Calculated properties

Formula	Symmetry	System	Method	Remark	Result	measured
tetragonal RhIrTi<sub>4</sub> (101) surface	P4/mmm	film thickness 11.6 Å	LDA	-	electron work function 3.56 eV	-
tetragonal Cr<sub>4</sub>NbTa	I-4m2	-	LAK	-	electronic DOS in a window of about ±0.4 eV centered on the Fermi energy 0.913 states/eV per atom	-
rhombohedral MnTl<sub>2</sub>GeCl<sub>6</sub>	R-3	neutral interstitial Cl (Cl<sub>i</sub>), 30-atom supercell	PBEsol	not the ground state	net spin magnetisation per cell 14 μB; maximum spin magnetic moment on a single atom 4.221 μB	-
monoclinic AuNiY (001) surface	P2<sub>1</sub>/c	film thickness 6.8 Å	LDA	-	calculated bandgap 0.00 eV	-
TiNbMo	P3m1	(11-20) surface, 6.7 Å film	r2SCAN	-	electronic DOS in a window of about ±0.2 eV centered on the Fermi energy 1.272 states/eV per atom	-
Ga5P3Sb2	Imm2	-	HSE06	-	atomic volume 23.5 A^3/atom	-
Pd7SiAl8	Cmmm	middle pair	r2SCAN	-	electronic DOS in a window of about ±0.4 eV centered on the Fermi energy 0.252 states/eV per atom	-
rhombohedral IGZO	R3m	Ca on the In site (CaIn), 1 out of 4	HSE06	-	calculated largest energy gap near the Fermi level 2.911 eV; calculated energy gap between occupied and unoccupied states 0.000 eV; net spin magnetisation per cell 1 μB; maximum spin magnetic moment on a single atom 0.089 μB	undoped InGaZnO4 (R-3m): band gap 3.5 eV (single crystal)
tetragonal hafnium dioxide	P4<sub>2</sub>/nmc	W on the Hf site (WHf), 1 out of 16	PBEsol	-	net spin magnetisation per cell 2 μB	-
hexagonal MoHfN<sub>2</sub>	P-6m2	neutral Mo-on-N antisite defect (MoN) (next to 2 Hf and 3 Mo), 32-atom supercell, referenced to the pure elements	MACE-MPA-0 (machine-learned potential)	-	formation energy E<sub>f</sub> 3.54 eV	-
triclinic MnLiNaS<sub>2</sub>	P1	neutral Li-on-Na antisite defect (LiNa), 30-atom supercell	PBEsol	doubtful: it relaxed to a cell whose proportions differ from the given one's by over 8%	net spin magnetisation per cell 0.000 μB; maximum spin magnetic moment on a single atom 3.915 μB	-
monoclinic MnSnAgTe<sub>3</sub>	P2<sub>1</sub>/m	-	HSE06	-	net magnetization 0.67 μB/atom	-